Simulation summary

PBE run on Sc2O2S (P63/mmc) finished: B0 = 139 GPa
r2SCAN run on Li2AgNbO4 (Cmcm) finished: B0 = 64 GPa